Q: What does r2SCAN give for a sheet of HPbOI?
A: The unit-cell parameter a is 4.288 Å, the unit-cell edge length b is 11.82 Å and the separation of the outermost nuclei along the surface normal is 4.378 Å.

Task: estimate the r²SCAN+rVV10 result for the (10-10) surface plane of Al3CoNi2Zr3 (P-62m) (17.6 Å film).
Answer: density of states N(E) averaged over approximately E_F ± 0.2 eV 0.712 states/eV per atom

Task: estimate the HSE06 result for RbLiAg2Br4 (I222).
Answer: theoretical maximum bandgap in the neighbourhood of the Fermi energy 2.743 eV and theoretical energy gap between occupied and unoccupied states 2.743 eV

Task: estimate the PBEsol+SOC result for CeKSe4 (P4/nbm).
Answer: density of states N(E) averaged over approximately E_F ± 0.4 eV 1.295 states/eV per atom

Task: estimate the PBEsol result for the (110) surface plane of PdSc2Zr (P4/mmm) (9.3 Å film).
Answer: E_surf 1.4 J m⁻²

Task: estimate the GAM result for the neutral Au self-interstitial (Au_i) in AuSn3 (C2) (32-atom cell).
Answer: density of states N(E) averaged over approximately E_F ± 0.4 eV 0.424 states/eV per atom

Task: estimate the PBEsol result for Ru5Ta2W (Fmm2).
Answer: volume per atom 15 Å³ per atom

Task: estimate the PBEsol result for Re substituting for Mn in NbMnRu2 (P4/mmm) (1 in 8).
Answer: ΔE_sub 0.9 eV